{"compound": "Ni6SnAs", "space_group": "P4/mmm", "method": "DFT-PBEsol", "density of states within about 0.2 eV of the Fermi level [states/eV per atom]": 0.614, "shear modulus (Hill average) [GPa]": 78.93, "Young's modulus (Hill average) [GPa]": 209.4, "elastic constant C11 [GPa]": 279.6, "elastic constant C12 [GPa]": 164.3, "elastic constant C13 [GPa]": 158.4}
{"compound": "RuRh4Al5", "space_group": "P4/m", "method": "DFT-r2SCAN", "density of states within about 0.2 eV of the Fermi level [states/eV per atom]": 0.148}
{"compound": "tetragonal Ce1 Fe1 Ge3", "space_group": "I4mm, no. 107", "system": "-1% [001] uniaxial strain", "method": "DFT-r2SCAN", "remark": "doubtful: the average over energy may be far from the value at the Fermi level itself, and can even change the other way", "density of states within about 0.2 eV of the Fermi level [states/eV per atom]": 0.852}
{"compound": "tetragonal Ag2 Ga1 Sc1", "space_group": "P4/mmm, no. 123", "system": "in the unit cell of ScPd2Ga", "method": "DFT-HSE06", "remark": "doubtful: the k-mesh, or the interpolation on it, may be too coarse", "density of states within about 0.2 eV of the Fermi level [states/eV per atom]": 0.364, "mean Fermi velocity [10⁵ m/s]": 5.878}
{"compound": "tetragonal Ge1 Ni2 Zn1", "space_group": "P4/mmm, no. 123", "method": "DFT-HSE06", "density of states within about 0.2 eV of the Fermi level [states/eV per atom]": 0.301, "mean Fermi velocity [10⁵ m/s]": 8.373}
{"compound": "cubic Hg1 In1 Ni1 Rh1", "space_group": "F-43m, no. 216", "system": "in the unit cell of MgRhNiIn", "method": "DFT-PBEsol", "density of states within about 0.2 eV of the Fermi level [states/eV per atom]": 0.596, "mean Fermi velocity [10⁵ m/s]": 4.804, "largest spin moment on one atom [μB]": 0.000}
{"compound": "orthorhombic Nb1 Pd2", "space_group": "Immm, no. 71", "system": "ε_biax = -3% in the (100) plane, all other strains zero", "method": "DFT (LDA)", "density of states within about 0.2 eV of the Fermi level [states/eV per atom]": 0.592, "mean Fermi velocity [10⁵ m/s]": 5.419}
{"compound": "cubic Al1 Mn1", "space_group": "Pm-3m, no. 221", "method": "HISS", "density of states within about 0.2 eV of the Fermi level [states/eV per atom]": 0.264, "spin polarisation near the Fermi level [%]": -54.80, "largest spin moment on one atom [μB]": 4.056, "experiment": "Al1 Mn1 (τ, P4/mmm): ordered moment = 1.94 μB (for Mn)"}
{"compound": "orthorhombic Lu2 Ni1 Si2 Zn1", "space_group": "Pmm2, no. 25", "method": "DFT-PBEsol", "remark": "doubtful: it relaxed to a cell whose proportions differ from the given one's by over 8%", "density of states within about 0.2 eV of the Fermi level [states/eV per atom]": 0.459, "shear modulus (Hill average) [GPa]": 62.48, "Young's modulus (Hill average) [GPa]": 155.3, "Drude plasma energy (mean over directions) [eV]": 4.838, "resistivity times mean free path, ρλ (mean over directions) [10⁻¹⁶ Ω m²]": 12.40, "Poisson's ratio (Hill average)": 0.243}
{"compound": "BaSrCaFeO5", "space_group": "Imm2", "system": "at 8 GPa", "method": "DFT-HSE06", "remark": "doubtful: the cell isn't fully relaxed", "density of states within about 0.2 eV of the Fermi level [states/eV per atom]": 0.075, "spin polarisation near the Fermi level [%]": -54.92, "largest spin moment on one atom [μB]": 2.584}
{"compound": "tetragonal Au1 Ta1", "space_group": "P4/nmm, no. 129", "system": "-1.2% [100] uniaxial strain", "method": "AM05", "density of states within about 0.2 eV of the Fermi level [states/eV per atom]": 0.791, "mean Fermi velocity [10⁵ m/s]": 5.002}
{"compound": "cubic Sn1 Ti3", "space_group": "Pm-3m, no. 221", "method": "DFT-PBEsol", "density of states within about 0.2 eV of the Fermi level [states/eV per atom]": 1.456}
{"compound": "orthorhombic Fe5 Ga1", "space_group": "Cmmm, no. 65", "method": "PBEsol+SOC", "density of states within about 0.2 eV of the Fermi level [states/eV per atom]": 0.873, "largest spin moment on one atom [μB]": 2.291, "largest orbital moment on one atom, in size [μB]": 0.069}
{"compound": "hexagonal Cd1 Ga1", "space_group": "P-6m2, no. 187", "system": "in the unit cell of MgGa", "method": "TPSS", "density of states within about 0.2 eV of the Fermi level [states/eV per atom]": 0.394}
{"compound": "MgRuAs", "space_group": "P4/nmm", "method": "rMS-RPBEl", "density of states within about 0.2 eV of the Fermi level [states/eV per atom]": 0.560}
{"compound": "NiGe", "space_group": "P4/nmm", "system": "-4.5% biaxial strain in the (110) plane, other dimensions held", "method": "SCAN+rVV10", "density of states within about 0.2 eV of the Fermi level [states/eV per atom]": 0.269, "mean Fermi velocity [10⁵ m/s]": 6.461, "energy relative to the unstrained cell [meV/atom]": 84.57, "mean in-plane stress, positive in tension [GPa]": -27.77}
{"compound": "cubic Au4 Sn1 Zn3", "space_group": "Im-3m, no. 229", "method": "DFT-r2SCAN", "density of states within about 0.2 eV of the Fermi level [states/eV per atom]": 0.272}
{"compound": "orthorhombic Sn1 Y1", "space_group": "Cmcm, no. 63", "method": "DFT-r2SCAN", "density of states within about 0.2 eV of the Fermi level [states/eV per atom]": 0.502, "mean Fermi velocity [10⁵ m/s]": 5.051}
{"compound": "tetragonal Ag1 Cu1 In1 Pd1", "space_group": "P4mm, no. 99", "system": "in the unit cell of PdAuAgCu", "method": "r2SCAN+D3(BJ)-ATM+SOC", "density of states within about 0.2 eV of the Fermi level [states/eV per atom]": 0.333}
{"compound": "hexagonal Pt3 Si2 Zr1", "space_group": "P6/mmm, no. 191", "system": "in the unit cell of ZrCo3Si2", "method": "LDA (VWN)", "density of states within about 0.2 eV of the Fermi level [states/eV per atom]": 0.396}
{"compound": "tetragonal In1 Nb3", "space_group": "P4/mmm, no. 123", "method": "DFT-HSE06", "remark": "doubtful", "density of states within about 0.2 eV of the Fermi level [states/eV per atom]": 0.426, "mean Fermi velocity [10⁵ m/s]": 3.346}
{"compound": "tetragonal Ag2 Cu1 Mo2", "space_group": "I4mm, no. 107", "system": "pressure: 8 GPa", "method": "HSE12s+SOC", "density of states within about 0.2 eV of the Fermi level [states/eV per atom]": 0.537}
{"compound": "tetragonal Bi2 Cu1 La1", "space_group": "P4/nmm, no. 129", "method": "WC", "remark": "doubtful", "density of states within about 0.2 eV of the Fermi level [states/eV per atom]": 0.371}
{"compound": "tetragonal Mg1 Pd3 Ti2", "space_group": "P4/mmm, no. 123", "method": "LDA+SOC", "density of states within about 0.2 eV of the Fermi level [states/eV per atom]": 1.073}